Simulation summary

| compound | space group | functional | result |
|---|---|---|---|
| CaPS4 | P-1 | r2SCAN+rVV10 | first-neighbor distance r(P–S) 1.99 Å; nearest-neighbour S–S distance 2.09 Å; first-neighbor distance r(Ca–S) 2.80 Å |
| Cu2ZrF8 | I222 | r2SCAN and HSE06 | ion-clamped dielectric constant 2.41; ionic dielectric constant ε_ion 4.83; refractive index n 1.55; birefringence 0.065; normal-incidence reflectance below the band gap 0.047; electronic polarisability 10.6 Å³ per formula unit |